First-principles data

AlCl3 adsorbate on Al/Ni-terminated NiAl(110) with a preadsorbed Me-amd density of 3.0 nm⁻², 1.64 nm² cell, Me-amd: N,N'-dimethylacetamidinate by rev-vdW-DF2 -> d_min(Al–Ni), adsorbate Al to surface Ni 2.38 angstrom, shortest Al(adsorbate)–Al(surface) bond length 3.10 angstrom, d_min(Cl–Al), adsorbate Cl to surface Al 2.61 angstrom, longest Al–Cl bond in the adsorbed species 2.33 angstrom